DFT results

According to r2SCAN ΔSCF on r2SCAN+rVV10 geometries, a surface O atom (bonded to 3 Al, and to Hf of the adsorbate; 0.2 Å below the adsorbate-free surface's top heavy atom; one of 2 alike) beside the adsorbed product of the step HfCl3* → HfCl2* + Cl* (earlier: HfCl4 dissociates at its bond to Cl) on bare (0001) surface of α-Al2O3 (adsorbed at an areal density of 0.73/nm²) (remark: its lab check passed, but had no case like this; the product may have lower forms) has a core-level O 1s binding energy (from the vacuum level of the adsorbate-free surface, calibrated to one measured line) of 536.31 eV, a core-level O 1s binding-energy shift (relative to the substrate's own line) of 0.97 eV, an initial-state part of the O 1s shift (relative to the substrate's own line) of 0.95 eV and a final-state (screening) part of the O 1s shift (relative to the substrate's own line) of 0.02 eV.

According to HSE06 ΔSCF on r2SCAN+rVV10 geometries, a surface O atom (bonded to Si, and to Si of the adsorbate; 0.3 Å below the adsorbate-free surface's top heavy atom) beside the adsorbed product of the step O-Si(nPr)(OMe)2* + H → O-Si(OMe)2* + C3H8 (earlier: Si(nPr)(OMe)3 binds at O-H and loses OMe as MeOH) on α-cristobalite SiO2(101) surface with 4.9 single silanol groups per nm² (adsorbed at an areal density of 0.61/nm²) (remark: its lab check passed, but had no case like this; the product may have lower forms) has a core-level O 1s binding energy (from the vacuum level of the adsorbate-free surface, calibrated to one measured line) of 538.11 eV and a core-level O 1s binding-energy shift (relative to the substrate's own line) of 0.16 eV.

According to HSE06 ΔSCF on r2SCAN+rVV10 geometries, a surface O atom (bonded to H and Ga, and to Si of the adsorbate; 0.5 Å below the adsorbate-free surface's top heavy atom) beside intact adsorbed SiCl4 on amorphous InGaZnO4 with a surface OH density of 6.9 nm⁻² (adsorbed at an areal density of 0.86/nm²) (remark: its lab check passed, but had no case like this; one small patch, and a learned potential made the glass; the surface is metastable, as it has a lower form; at best metastable, as a reacted form is lower) has a core-level O 1s binding energy (from the vacuum level of the adsorbate-free surface, calibrated to one measured line) of 538.10 eV and a core-level O 1s binding-energy shift (relative to the substrate's own line) of 3.56 eV.

According to RPBE ΔSCF on r2SCAN+rVV10 geometries, an O atom (bonded to Al and 2 Ru of the surface) of reacted N2O (split into N2 (on Ru) and O (on Al and Ru)) on bare RuAl(110) (coverage 1.00 per nm²) (remark: its lab check passed, but had no case like this; other products may be lower) has a core-level O 1s binding energy (from the Fermi level, calibrated to one measured line) of 529.92 eV.

According to r2SCAN ΔSCF on r2SCAN+rVV10 geometries, a surface O atom (bonded to H and Hf, and to Hf of the adsorbate; 0.1 Å above the adsorbate-free surface's top heavy atom) beside the adsorbed product of the step O-HfBr3* + H2O → O-HfBr2(OH)* + HBr (earlier: HfBr4 binds at O-H and loses Br as HBr) on (-111)-oriented monoclinic HfO2 after surface hydroxylation (2.3 × 10¹⁴ terminal and 2.3 × 10¹⁴ bridging OH groups/cm²) (adsorbed at an areal density of 0.76/nm²) (remark: its lab check passed, but had no case like this; the product may have lower forms) has a core-level O 1s binding energy (from the vacuum level of the adsorbate-free surface, calibrated to one measured line) of 536.85 eV, a core-level O 1s binding-energy shift (relative to the substrate's own line) of 1.64 eV, an initial-state part of the O 1s shift (relative to the substrate's own line) of 0.74 eV and a final-state (screening) part of the O 1s shift (relative to the substrate's own line) of 0.90 eV.

According to r2SCAN ΔSCF on r2SCAN+rVV10 geometries, a surface O atom (bonded to H and Si, and to Al of the adsorbate; donating an H bond to O; level with the adsorbate-free surface's top heavy atom) beside intact adsorbed AlEt3 on Si(100)-2×1 surface saturated with H–Si–Si–OH dimers, all oriented the same way within a row (adsorbed at an areal density of 0.85/nm²) (remark: its lab check passed, but had no case like this) has a core-level O 1s binding energy (from the vacuum level of the adsorbate-free surface, calibrated to one measured line) of 537.37 eV.

According to RPBE ΔSCF on r2SCAN+rVV10 geometries, an O atom (bonded to H and O) of intact adsorbed H2O2 on bare Ir(111) (coverage 0.98 per nm²) (remark: at best metastable, as a reacted form is lower) has a core-level O 1s binding energy (from the Fermi level, calibrated to one measured line) of 531.61 eV.

At the RPBE ΔSCF on r2SCAN+rVV10 geometries level, an O atom (bonded to C, and to 2 Mo of the surface; one of 2 alike) of intact adsorbed tricarbonyl(2,3-dimethylbutadiene)ruthenium on pristine molybdenum (110) substrate (adsorbed at an areal density of 0.89/nm²) (remark: its lab check passed, but had no case like this; at best metastable, as a reacted form is lower) shows a core-level O 1s binding energy (from the Fermi level, calibrated to one measured line) of 531.36 eV.

At the PBEsol ΔSCF on r2SCAN geometries level, an O atom (bonded to 3 Hf at 2.00 to 2.13 Å; 2.8 Å from the defect's centre; 4.2 Å into the monoclinic HfO2(010) from the electrode's outer plane) at F on O's site (2.0 Å into the monoclinic HfO2(010) from the electrode's outer plane) in a stack of (010)-oriented monoclinic HfO2 between two (001)-oriented TiN electrodes with O added at an areal density of 3.7 nm⁻² (remark: atoms' shifts narrowly missed their lab check; one small model of the interface; the oxide's binding energies are probably too high) shows a core-level O 1s binding energy (from the Fermi level, calibrated to one measured line) of 530.84 eV.